DFT results

Ac1 La1 Nb2 O8 (I-4) by r2SCAN shifted to the HSE06 gap → long-wavelength refractive index 2.03, high-frequency dielectric constant 4.12, real refractive index (589 nm) 2.07, static electronic birefringence 0.053, birefringence value (Δn) at λ = 589 nm 0.057, Abbe no. 39